Computed values

Sn₈AlSr₄ (No. 25) by DFT-r2SCAN → Sr 4d PDOS at E_F (states/eV/Sr atom) 0.40, Al 3p PDOS at E_F (states/eV/Al atom) 0.14, Sn 5s PDOS at E_F (states/eV/Sn atom) 0.038, Sn 5p PDOS at E_F (states/eV/Sn atom) 0.49
Li3In2(PO4)3 (R-3) by DFT-r2SCAN → electron effective mass for density of states calculations 0.57 m_0, effective DOS N_c (T = 300 K) 1.1e+19 cm⁻³, energy of the next conduction band above the lowest one 1.15 eV, m_h 10 m_0, density-of-states mass m_d* for holes 15 m_0, effective valence band density of states (300 K) 1.4e+21 cm⁻³
AgIrF6 (R-3) by DFT-r2SCAN → average net Bader charge per Ag atom 1.00 e, average net Bader charge per Ir atom 2.44 e, average net Bader charge per F atom -0.57 e
TiSc₃C₂Se₂ (No. 156) by DFT-r2SCAN → optical absorption per unit volume of a small spherical particle in water between 400 and 700 nm 12 μm²/μm³, optical absorption per unit volume of a small spherical particle in water between 700 and 1350 nm 3.7 μm²/μm³
Sn₄Pt (No. 68) by DFT-r2SCAN → optical absorption per unit volume of a small spherical particle in water between 400 and 700 nm 9.0 μm²/μm³, optical absorption per unit volume of a small spherical particle in water between 700 and 1350 nm 3.0 μm²/μm³
TaZr₂HfN (No. 123) by DFT-r2SCAN → principal component of the electric field gradient at the nitrogen site -0.56 ×10²¹ V/m², EFG asymmetry parameter η at the N site 0.00, abs(C_Q) for N 0.277 MHz, highest-frequency N NQR line 0.207 MHz
ScNbNi6 (Pmm2) by DFT-r2SCAN → density of states at the Fermi level 0.47 per eV per atom
Ca₇SiN₆ (No. 60) by DFT-r2SCAN → calculated electronic band gap 2.35 eV
AlZrHf₂N (No. 63) by DFT-r2SCAN → average net Bader charge per Hf atom 1.16 e, average net Bader charge per Zr atom 1.12 e, average net Bader charge per Al atom -1.44 e, average net Bader charge per N atom -1.98 e
BiLa₄As₂Se (No. 10) by r²SCAN+rVV10 → cell volume per atom 30.8 Å3/atom
lithium astatide (No. 186) by r²SCAN+rVV10 shifted to the HSE06 gap → refractive index extrapolated to infinite wavelength 1.92, high-frequency dielectric constant 3.67, refractive index at a wavelength of 589 nm 1.98, zero-frequency electronic birefringence Δn(0) 0.008, optical birefringence at 589 nm 0.009, Abbe number (ν_d) 21
VNi4Pt4 (I4/mmm) by DFT-r2SCAN → average net Bader charge per V atom 1.36 e, average net Bader charge per Ni atom 0.18 e, average net Bader charge per Pt atom -0.52 e